Simulation summary

With r2SCAN, we obtain for Al3Sc (Pm-3m) (L12 structure, in tension along [111], other stresses relaxed) a d(Al–Sc) of the most stretched bond at tensile strain ε = 0% of 2.887 Å, a d(Al–Sc) of the most stretched bond at tensile strain ε = 1% of 2.905 Å, a d(Al–Sc) of the most stretched bond at tensile strain ε = 2.5% of 2.932 Å, a d(Al–Sc) of the most stretched bond at tensile strain ε = 5% of 2.978 Å, a d(Al–Sc) of the most stretched bond at tensile strain ε = 7.5% of 3.025 Å and a d(Al–Sc) of the most stretched bond at tensile strain ε = 10% of 3.072 Å.